We ran PBEsol on HSE06 geometries on a vacancy on the phosphorus sublattice paired with a vacancy on the gallium sublattice in gallium(III) phosphide (charge +2, spin 1, about Cs symmetry, nucleus: P with 4 Ga at 2.36 to 2.37 Å, 3.87 Å from the atom with the most spin) (remark: the isotropic part lacks core polarization; in a test radical the isotropic part was over 25% off the all-electron value) and found that its isotropic ³¹P hyperfine coupling constant is 15.8 MHz and its b(³¹P) (A∥ = a + 2b) is 7.96 MHz. We ran DD-PBE0 on HSE06 geometries on a vacancy on the nitrogen sublattice paired with phosphorus on the silicon site in beta-trisilicon tetranitride (P6_3/m, No. 176) (charge -3, spin 1/2, on the N site with 3 Si at a mean 1.74 Å, about Cs symmetry, nucleus: P with 2 Si at 2.16 Å, part of the defect and with the most spin) (remark: its atoms moved far from the named sites; the isotropic part lacks core polarization) and found that its isotropic ³¹P hyperfine coupling constant is 1093 MHz and its b(³¹P) (A∥ = a + 2b) is 197 MHz. When P on Si's site next to a vacancy of Si in alpha-quartz SiO2 (P3221) (charge 0, spin 1/2, about C1 symmetry, nucleus: P with 4 O at 1.45 to 1.58 Å, part of the defect, 3.87 Å from the atom with the most spin) is calculated with DD-PBE0 on HSE06 geometries (remark: the isotropic part lacks core polarization), the isotropic ³¹P hyperfine coupling constant is -0.09 MHz and the b(³¹P) (A∥ = a + 2b) is 0.55 MHz. We ran PBEsol on HSE06 geometries on a vacancy on the phosphorus sublattice paired with a vacancy on the indium sublattice in indium(III) phosphide (charge +1, spin 1/2, about Cs symmetry, nucleus: P with 4 In at 2.55 to 2.57 Å, 4.07 Å from the atom with the most spin) (remark: the isotropic part lacks core polarization; in a test radical the isotropic part was over 25% off the all-electron value) and found that its isotropic ³¹P hyperfine coupling constant is 24.1 MHz and its b(³¹P) (A∥ = a + 2b) is 17.1 MHz.